First-principles data

aqueous conversion of [Ce(NH3)(H2O)8]³⁺ (tricapped trigonal prismatic, doublet) to [Ce(NH3)(H2O)6]³⁺ (capped octahedral, doublet), equation balanced using liquid H2O by PBE0-D3(BJ)/SMD//B3LYP-D4 with no outer waters (remark: not checked against measurements) => ΔG° at 25 °C -1.7 kJ/mol